When Pm on Ca's site in SrCaZnP2 (Cmc21) (in the growth that favours it most) is calculated with r2SCAN with HSE06 band edges, the formation energy with Fermi level at valence band top (charge +1) is -0.13 eV and the formation energy with Fermi level at valence band top (charge 0) is 0.84 eV.